1. NaCl-type hafnium monocarbide, (001) face, film thickness 7.0 Å: rVV10 WF 4.10 eV; vs experimental value: HfC (Fm-3m): work function = 3.47 eV (298 K)
2. GaAl₅ (space group C2/m): PBEsol formation enthalpy 0.01 eV atom⁻¹
3. Ga₃SeS₂ (space group C2/m), freestanding sheet, N = 2 layers: r2SCAN+rVV10 EA 3.65 eV
4. MnP-type platinum silicide, (001) face, film thickness 5.9 Å: RPBE WF 4.64 eV; vs experimental value: PtSi (Pnma): work function = 4.97 eV